First-principles data

According to DFT (PBEsol), RbAg2Cl3 (space group #71) has a formation energy of -0.96 eV per atom.

At the DFT (r2SCAN) level, Ti3Cu4Si4 (space group #71) shows a formation energy of -0.45 eV per atom.

At the DFT (r2SCAN) level, a neutral Zn vacancy (next to 3 S and 1 Se) in Mg2Zn3S4Se (space group Cm) (30-atom cell) (remark: doubtful: the moment doesn't fit the electron count, so bands are partly filled on this k-mesh) shows a net spin moment of the cell of 1.667 μB and a largest spin moment on one atom of 0.380 μB.

At the HSE06+D3(BJ) level, Al4Se5S (space group #8) shows a calculated band gap of 2.66 eV.